CuTaF6 in R-3, rhombohedral | r2SCAN meta-GGA | average Cu Bader charge: 0.97 e | average Ta Bader charge: 3.23 e | average F Bader charge: -0.70 e
Pd2HfGa in P63/mmc, hexagonal | r2SCAN meta-GGA | average Pd Bader charge: -1.08 e | average Hf Bader charge: 1.84 e | average Ga Bader charge: 0.31 e